Within r2SCAN, Cu3Ag (space group C2/m, no. 12) (-1.2% biaxial strain in the (001) plane) is found to have a density of states within about 0.2 eV of the Fermi energy of 0.268 states/eV per atom, an average v_F of 10.98 10⁵ m/s, a strain-induced change in total energy of 1.571 meV/atom and an average in-plane stress (tensile positive) of -1.629 GPa.